First-principles data

[r2SCAN, from the Fermi surface] Ca2Ga2Sb (space group R-3m): mean plasma frequency = 3.57 eV
[r2SCAN+rVV10, from the Fermi surface] SrPdBi (space group Pnma): mean plasma frequency = 3.22 eV
[PBE, from the Fermi surface] TiVOs2 (space group Fm-3m): mean plasma frequency = 4.34 eV
[PBE, from the Fermi surface] Mn2Fe2N (space group P4/mmm): mean plasma frequency = 2.72 eV
[PBE, from the Fermi surface] TaMoRu4B4 (space group P1): mean plasma frequency = 2.08 eV
[r2SCAN, from the Fermi surface] Zr5Sn3 (space group P63/mcm): mean plasma frequency = 2.46 eV
[r2SCAN, from the Fermi surface] Mo3Zn2C (space group P4132): mean plasma frequency = 1.20 eV
[r2SCAN, from the Fermi surface] Lu2IrPt (space group P4/mmm): mean plasma frequency = 6.34 eV